Computed values

compound	symmetry	case	theory	remark	result
W3TeSe5	Cm	-	r2SCAN+rVV10	-	mean atomic volume 22 Å³ per atom
CsAgZrS3	Cmcm	-	r2SCAN	-	ΔEf -1.4 eV per atom
ScTi6TaN8	Fm-3m	-	revTPSS	-	magnetic moment per atom 0.0 μB/atom
TlY7Sc8O16(O2)8	Cm	-	HSE06	-	calculated Eg (with SOC) 4.19 eV
LaNiZn	P-62m	-	PBEsol	-	rigidity modulus 28 GPa; Young's modulus of elasticity 76 GPa
TiTa3Si2	Cmmm	(112) slab	r2SCAN	-	work function φ 4.1 eV
TiMoN2	P-6m2	-	r2SCAN	-	rigidity modulus 226 GPa; Young's modulus of elasticity 550 GPa
Hf9C8O2	R-3m	-	PBEsol	-	mean atomic volume 12 Å³ per atom
Pd2GeP	Pmc2_1	-	r2SCAN	-	calculated E_gap 0.0 eV
AgAlSn2S4	P21/c	-	HSE06	-	calculated E_gap 2.4 eV
Sn3MoTe3O2F16	C2	-	r2SCAN+rVV10	-	ρ_calc 4.92 g/cm³; decomposition energy (negative if stable) 29 meV per atom; atomization energy per atom 4.05 eV per atom
AgAsSe2	P-1	-	PBEsol	-	ρ_calc 5.94 g/cm³; decomposition energy (negative if stable) 43 meV per atom
Mn2B	P-1	-	r2SCAN	the magnetic order is undecided	magnetic moment per atom 0.5 μB/atom
LiAgSiS3	C222_1	-	r2SCAN	-	ρ_calc 3.23 g/cm³; decomposition energy (negative if stable) 6 meV per atom; atomization energy per atom 3.83 eV per atom
Pb2ZrO4	P42/mbc	-	HSE06	-	mean atomic volume 18 Å³ per atom
SrLa2O4	Fd-3m	-	HSE06	-	ΔEf -3.3 eV per atom